Calculated properties

| crystal | case | theory | shortest N–Cl distance [angstrom] | Cl–N–Cl interatomic angle [degrees] |
|---|---|---|---|---|
| gaseous NCl2⁻ | triplet, in loosely held pieces, anion of: nitrogen dichloride | ωB97X-D3(BJ) | 1.594 | 0 |